According to HSEsol, S substituting for Cl in a sheet of TlOCl (1 in 8) (remark: doubtful) has a VBM depth below vacuum of 8.07 eV. According to r²SCAN, W substituting for Si in Co3Si [P63/mmc] (1 in 6) has a substitution energy of 1.38 eV. At the r²SCAN level, tetragonal CaPdNiP2 [I-4m2] shows an atomic volume of 15.4 A^3/atom. According to HSE06, indium on the silver site (In_Ag) in orthorhombic Ca5Ag2Cd [Fmmm] (on 1 of 8 sublattice sites) has a substitution energy of -0.32 eV. At the HISS level, the (110) surface of AuAlS2 [P2/c] (15.7 Å film) shows a calculated direct band gap of 2.223 eV. According to HSE06, a neutral Y interstitial in Y3InN2 [P63/mmc] (36-atom cell, from the pure elements) (remark: doubtful: it includes the strain energy of another functional's geometry) has a defect formation enthalpy ΔH_f of 1.43 eV. According to HSEsol, a (1 1 0)-oriented tetragonal MgSc2Fe surface [P4/mmm] (d_slab = 4.4 Å) has a near-Fermi-level density of states (DOS, window half-width ≈ 0.2 eV) of 0.661 states/eV per atom, an electron spin polarization in an energy window around E_F of -17.06 % and a largest single-site spin moment (m_max) of 2.812 μB. According to r²SCAN, orthorhombic Pd5Ag2Au [Cmmm] has an atomic volume of 15.8 A^3/atom. According to HSE06, KMo3Te3 [P63/m] has an elastic constant C44 of 14.16 GPa, a Poisson's ratio (Hill) of 0.251, a longitudinal wave speed c_L in a polycrystal of 2.865 km s⁻¹, a transverse elastic wave velocity in the polycrystal of 1.652 km s⁻¹ and an elastic-constant Debye temperature T_D of 181.2 K. At the MACE-MPA-0 (machine-learned potential) level, a (1 1 0)-oriented half-Heusler TiIrAs surface (d_slab = 6.2 Å) shows a γ_surf of 1.63 J/m2. According to PBEsol, a neutral Hf-on-Sc antisite in Sc2HfPt9 [P4/mmm] (24-atom cell) has a near-Fermi-level density of states (DOS, window half-width ≈ 0.4 eV) of 0.435 states/eV per atom. According to r²SCAN, Ga substituting for Si (6-fold site) in HfGe2Si3N8 [C2/m] (1 in 6) has a substitution energy of 2.64 eV.